compound	space group	case	functional	remark	result
gas-phase insertion pathway from SiH(CH₃)₃ + SiH₂ to CH₃Si(CH₃)₂SiH₃	-	-	transition-state theory with Eckart tunneling on PBE0-D3(BJ)//ωB97X-D3(BJ)	the same calculation in ωB97M-V missed its lab check on rates; in ωB97M-V at 300 °C it's limited by collisions, so only an upper bound; a lower saddle may exist; overstated, as the saddle lies below the reactants; may be far slower at low pressure	log10(k∞/cm³ molecule⁻¹ s⁻¹) at 100 °C -9.3; log10(k∞/cm³ molecule⁻¹ s⁻¹) at 200 °C -9.3; log10(k∞/cm³ molecule⁻¹ s⁻¹) at 300 °C -9.2; log10(k∞/cm³ molecule⁻¹ s⁻¹) at 400 °C -9.2
amorphous InGaZnO₄ quenched at 3 K/ps	-	O atom (bonded to 2 In, 1 Ga and 1 Zn; 3.48 Å from the defect) at an O vacancy holding one H (charge +1; as H on metal; the missing O was bonded to 2 Ga and 1 Zn; nearest metals Ga at 1.8 Å, Ga at 2.0 Å, Zn at 2.7 Å, Zn at 2.9 Å and Zn at 3.2 Å)	r2SCAN	not checked against measurements; a learned potential made the glass; without the cell's charged background, about 0.2 eV higher per unit of positive charge; with the core hole its sign may differ	ΔEB(O 1s, initial state) with respect to the pristine-film O average 0.34 eV; O 1s binding energy shift in the initial-state approximation, relative to the same atom without the defect -0.14 eV
2H-WSe2	P63/mmc	O on Se's site next to a vacancy of W, 2H polytype, at the measured lattice, charge 0, Cs symmetry, local vibrational mode: the 4th highest of 4, mostly of atoms other than the defect's O, in a phonon gap	r2SCAN	the ground state's spin is unsure	mode KE fraction on one W (1.95 Å from defect O) 0.23; mode KE fraction on one W (1.96 Å from defect O) 0.23; largest single-atom fractional contribution to the kinetic energy of the mode among 3 nearby selenium atoms 0.09; fraction of the mode's kinetic energy on a nearby Se atom (2nd largest contribution among 3 such atoms) 0.08; normalised kinetic energy distribution (KED) weight of the Se atom contributing 3rd most to the mode out of 3 nearby 0.06
substitutional palladium on an titanium site in a-Ti₄₂C₁₇N₄₁	-	arithmetic mean over sites	r2SCAN	not checked against measurements; a learned potential made the glass	substitution energy with bulk Pd and bulk Ti as reference states 4.08 eV
decomposition of surface-bound Ru(C₂H₅) to surface-bound Ru(C₂H₄) and hydrogen adatom on Ru(101̄1)	-	-	harmonic transition-state theory on r2SCAN+rVV10//rev-vdW-DF2	the same calculation in rev-vdW-DF2 missed its lab check on barriers; the barrier may be too low, as DFT didn't follow the whole path	log₁₀ of the forward rate constant kf (s⁻¹) at 200 °C 10.6; log₁₀ of the forward rate constant kf (s⁻¹) at 300 °C 10.9; log₁₀ of the forward rate constant kf (s⁻¹) at 400 °C 11.1; log10 of the backward rate constant in site⁻¹ s⁻¹ at 300 °C and unit coverages 7.0
the gas-phase dissociative electron attachment e⁻ + MoMe(CO) → Mo(CO) + CH3⁻	-	-	PBE0-D3(BJ)//ωB97X-D3(BJ)	not checked against measurements	thermodynamic threshold energy at 0 K 2.61 eV
Si(110)/SiO₂/HfO₂ system	-	Si dangling bond (backed by three Si, a centre of the Pb family) near the interface, 0.9 Å into the Si from interface 1, the upper (110) face of Si against SiO2, total charge 0, reaction: Si• + H2 → Si-H + H	RPBE	one path at one site in one model; the released atom ends up bonded, not free; the same calculation in HSE06 missed its lab check	formation energy of the initial state from the neutral dangling bond and gas-phase H₂ 0.80 eV; saddle-point energy relative to the neutral dangling bond and H₂ at infinite separation 2.25 eV; ΔEFS vs. DB⁰ + H₂(g) 1.15 eV; reaction energy from isolated reactants to isolated products 1.83 eV
a-InGaZnO (In:Ga:Zn = 3:1:2)	-	Ga atom (bonded to 4 O; 3.36 Å from the defect) at an O vacancy (charge 0; the missing O was bonded to 2 In and 1 Ga; nearest metals Ga at 1.5 Å, In at 1.8 Å, In at 2.5 Å, Ga at 3.4 Å and Zn at 3.5 Å)	LAK on r2SCAN geometries	such values missed their lab check; a learned potential made the glass	C_Q(⁷¹Ga) -17.7 MHz